First-principles data

Formula; System; Method; Remark; Result
gaseous WF6(thf); name: hexafluoro(tetrahydrofuran)tungsten; binary-encounter-Bethe (BEB) theory on G0W0 levels//ωB97X-D3(BJ); not checked against measurements; "total ionization cross section at an incident electron energy of 12 eV 0.0325 Å²; total ionization cross section at an incident electron energy of 15 eV 0.716 Å²; total ionization cross section at an incident electron energy of 20 eV 4.56 Å²; total ionization cross section at an incident electron energy of 30 eV 11.9 Å²; total ionization cross section at an incident electron energy of 50 eV 19.3 Å²; total ionization cross section at an incident electron energy of 70 eV 22.0 Å²"
gaseous LaCl3(thf); name: trichloro(tetrahydrofuran)lanthanum; binary-encounter-Bethe (BEB) theory on G0W0 levels//ωB97X-D3(BJ); not checked against measurements; "total ionization cross section at an incident electron energy of 12 eV 0.947 Å²; total ionization cross section at an incident electron energy of 15 eV 4.69 Å²; total ionization cross section at an incident electron energy of 20 eV 10.8 Å²; total ionization cross section at an incident electron energy of 30 eV 19.5 Å²; total ionization cross section at an incident electron energy of 50 eV 26.6 Å²; total ionization cross section at an incident electron energy of 70 eV 27.9 Å²"
gaseous AlH2(OMe); name: dihydrido(methoxo)aluminium; binary-encounter-Bethe (BEB) theory on G0W0 levels//ωB97X-D3(BJ); not checked against measurements; "total ionization cross section at an incident electron energy of 12 eV 0.186 Å²; total ionization cross section at an incident electron energy of 15 eV 1.11 Å²; total ionization cross section at an incident electron energy of 20 eV 3.11 Å²; total ionization cross section at an incident electron energy of 30 eV 5.89 Å²; total ionization cross section at an incident electron energy of 50 eV 8.06 Å²; total ionization cross section at an incident electron energy of 70 eV 8.49 Å²"
gaseous AsOBr3; name: tribromooxoarsenic; binary-encounter-Bethe (BEB) theory on Hartree-Fock orbitals with an ωB97M-V threshold; not checked against measurements; total ionization cross section at an incident electron energy of 12 eV 0.256 Å²